First-principles data

β-Ga2O3 (space group C2/m), Ta on Ga's site, charge +1, spin 1/2, on the Ga site with 6 O at a mean 2.00 Å, about Cs symmetry, nucleus: Ga with 4 O at 1.82 to 1.89 Å, 3.49 Å from the atom with the most spin, mean of 2 alike | r²SCAN on HSE06 geometries (remark: sensitive to the k-mesh; rough, as it's sensitive to the k-mesh; the isotropic part lacks core polarization; in a test radical the isotropic part was over 25% off the all-electron value) | isotropic ⁶⁹Ga hyperfine coupling a: 4.26 MHz | axial ⁶⁹Ga hyperfine coupling b (A∥ = a + 2b): 0.44 MHz
hexagonal GaN, Ca(Ga)-Zn(Ga) pair, charge -1, spin 1/2, about Cs symmetry, nucleus: Ga with 4 N at 1.94 to 1.95 Å, 3.35 Å from the atom with the most spin | DD-PBE0 on HSE06 geometries (remark: the isotropic part lacks core polarization) | isotropic ⁶⁹Ga hyperfine coupling a: -8.37 MHz | axial ⁶⁹Ga hyperfine coupling b (A∥ = a + 2b): 0.48 MHz
zinc blende GaAs, Zn(Ga)-V(As) pair, charge -1, spin 1/2, about Cs symmetry, nucleus: Ga with 3 As at 2.51 to 2.64 Å and 1 Ga at 2.88 Å, 3.55 Å from the atom with the most spin, mean of 2 alike | HSE06 (remark: this charge is never the stable one; the isotropic part lacks core polarization) | isotropic ⁶⁹Ga hyperfine coupling a: 243 MHz | axial ⁶⁹Ga hyperfine coupling b (A∥ = a + 2b): 8.70 MHz
zinc blende GaP (space group F-43m, No. 216), Ta(Ga) defect, charge 0, spin 1, about Td symmetry, nucleus: Ga with 4 P at 2.36 Å, 7.72 Å from the atom with the most spin, mean of 12 alike | DD-PBE0 on HSE06 geometries (remark: the isotropic part lacks core polarization) | isotropic ⁶⁹Ga hyperfine coupling a: 3.66 MHz | axial ⁶⁹Ga hyperfine coupling b (A∥ = a + 2b): 0.18 MHz
α-Al2O3, Ga(Al)-V(Al) pair, charge 0, spin 3/2, about C1 symmetry, nucleus: Ga with 6 O at 1.87 to 2.06 Å, part of the defect, 2.03 Å from the atom with the most spin | HSE06 (remark: a state with opposed spins is lower; the ground state is unsure; the isotropic part lacks core polarization) | isotropic ⁶⁹Ga hyperfine coupling a: -29.9 MHz | axial ⁶⁹Ga hyperfine coupling b (A∥ = a + 2b): 0.84 MHz